Calculated properties

When the (010) surface of Ta6W5Mo (space group Immm) (13.6 Å film) is calculated with PBEsol, the mean distance to the nearest neighbour is 2.742 Å, the distance between the film's outermost nuclei is 11.25 Å and the shortest distance between two atoms is 2.721 Å.
We ran HSE06 on the wurtzite-derived zinc titanium nitride(010) surface (9.7-Å-thick slab) and found that its mean distance to the nearest neighbour is 1.902 Å, its distance between the film's outermost nuclei is 8.187 Å and its shortest distance between two atoms is 1.763 Å.
We ran r2SCAN on the KO<sub>6</sub>Ru<sub>2</sub>Sc(100) surface (space group No. 44) (8.4-Å-thick slab) and found that its mean distance to the nearest neighbour is 2.016 Å, its distance between the film's outermost nuclei is 7.859 Å and its shortest distance between two atoms is 1.882 Å.
When the M-type gadolinium orthotantalate(010) surface (11.0-Å-thick slab) is calculated with PBEsol, the mean distance to the nearest neighbour is 1.938 Å, the distance between the film's outermost nuclei is 10.20 Å and the shortest distance between two atoms is 1.842 Å.
When the (101) surface of Sc3Co2Zn (space group P4/mmm) (5.9 Å film) is calculated with PBEsol, the mean distance to the nearest neighbour is 2.505 Å, the distance between the film's outermost nuclei is 4.795 Å and the shortest distance between two atoms is 2.407 Å.
We ran r2SCAN on the Ag<sub>3</sub>Mg<sub>4</sub>Rh<sub>2</sub>(10-10) surface (space group No. 164) (7.7-Å-thick slab) and found that its mean distance to the nearest neighbour is 2.640 Å, its distance between the film's outermost nuclei is 6.686 Å and its shortest distance between two atoms is 2.544 Å.
We ran r2SCAN on the B<sub>2</sub>CaIr<sub>2</sub>(010) surface (space group No. 70) (6.9-Å-thick slab) and found that its mean distance to the nearest neighbour is 2.203 Å, its distance between the film's outermost nuclei is 5.488 Å and its shortest distance between two atoms is 1.967 Å.
We ran r2SCAN on the CuGaIrZn(100) surface (space group No. 119) (7.6-Å-thick slab) and found that its mean distance to the nearest neighbour is 2.512 Å, its distance between the film's outermost nuclei is 6.246 Å and its shortest distance between two atoms is 2.450 Å.
When the (010) surface of BaAu4As2 (space group C2/m) (13.2 Å film) is calculated with r2SCAN, the mean distance to the nearest neighbour is 2.623 Å, the distance between the film's outermost nuclei is 12.51 Å and the shortest distance between two atoms is 2.420 Å.
When the BaPb<sub>4</sub>Se<sub>5</sub>(010) surface (space group No. 71) (12.4-Å-thick slab) is calculated with HSE06, the mean distance to the nearest neighbour is 2.890 Å, the distance between the film's outermost nuclei is 9.976 Å and the shortest distance between two atoms is 2.819 Å.
When the (110) surface of RbKCl2 (space group Fm-3m) (10.8 Å film) is calculated with HSE06, the mean distance to the nearest neighbour is 3.288 Å, the distance between the film's outermost nuclei is 8.383 Å and the shortest distance between two atoms is 3.217 Å.
We ran r2SCAN on the (11-20) surface of SrMgCu2Ga2 (space group P-3m1) (4.3 Å film) and found that its mean distance to the nearest neighbour is 2.611 Å, its distance between the film's outermost nuclei is 2.604 Å and its shortest distance between two atoms is 2.412 Å.
We ran r2SCAN on the B<sub>2</sub>Ir<sub>3</sub>(010) surface (space group No. 43) (6.0-Å-thick slab) and found that its mean distance to the nearest neighbour is 2.067 Å, its distance between the film's outermost nuclei is 4.902 Å and its shortest distance between two atoms is 2.056 Å.
When the (110) surface of Rb2TeSe2 (space group Cmc21) (6.3 Å film) is calculated with HSE06, the mean distance to the nearest neighbour is 2.911 Å, the distance between the film's outermost nuclei is 5.649 Å and the shortest distance between two atoms is 2.537 Å.
When the CdCo<sub>2</sub>F<sub>6</sub>(10-10) surface (space group No. 162) (4.5-Å-thick slab) is calculated with HSE06, the mean distance to the nearest neighbour is 1.949 Å, the distance between the film's outermost nuclei is 3.230 Å and the shortest distance between two atoms is 1.886 Å.
When a sheet of Sb3AsS6 (space group P21/m) (1 layer) is calculated with rVV10, the mean distance to the nearest neighbour is 2.463 Å, the height between the outermost atoms is 10.51 Å, the lattice constant a is 3.746 Å and the lattice constant b is 11.31 Å.
When a (001) film of CoGe<sub>2</sub>La (about 8 Å thick, with copper in place of the outermost cobalt) is calculated with PBEsol, the mean distance to the nearest neighbour is 2.558 Å, the height between the outermost atoms is 6.394 Å and the distance from a replaced site to the nearest atom of the rest of the film is 2.414 Å.
When the Al<sub>3</sub>Nb<sub>5</sub>(101) surface (space group No. 140) (6.8-Å-thick slab) is calculated with r2SCAN, the mean distance to the nearest neighbour is 2.722 Å, the distance between the film's outermost nuclei is 4.916 Å and the shortest distance between two atoms is 2.657 Å.
We ran HSE06 on the LaN<sub>2</sub>OTa(010) surface (space group No. 57) (11.2-Å-thick slab) and found that its mean distance to the nearest neighbour is 2.066 Å, its distance between the film's outermost nuclei is 10.40 Å and its shortest distance between two atoms is 1.853 Å.
When the C<sub>2</sub>MoN<sub>2</sub>Zr<sub>3</sub>(010) surface (space group No. 8) (4.8-Å-thick slab) is calculated with r2SCAN, the mean distance to the nearest neighbour is 2.080 Å, the distance between the film's outermost nuclei is 3.410 Å and the shortest distance between two atoms is 1.876 Å.
We ran r2SCAN on the (001) surface of NbMo2 (space group I4/mmm) (19.1 Å film) and found that its mean distance to the nearest neighbour is 2.713 Å, its distance between the film's outermost nuclei is 17.30 Å and its shortest distance between two atoms is 2.661 Å.
When the AuRbSe(100) surface (space group No. 63) (13.5-Å-thick slab) is calculated with HSE06, the mean distance to the nearest neighbour is 2.775 Å, the distance between the film's outermost nuclei is 10.52 Å and the shortest distance between two atoms is 2.433 Å.
We ran rVV10 on a sheet of I<sub>6</sub>Na<sub>2</sub>U (space group No. 148) (2-layer) and found that its mean distance to the nearest neighbour is 3.086 Å, its height between the outermost atoms is 10.56 Å and its mean spacing of the layers is 6.921 Å.
When the BeSSe<sub>2</sub>Zn<sub>2</sub>(100) surface (space group No. 44) (5.7-Å-thick slab) is calculated with HSE06, the mean distance to the nearest neighbour is 2.248 Å, the distance between the film's outermost nuclei is 4.292 Å and the shortest distance between two atoms is 2.047 Å.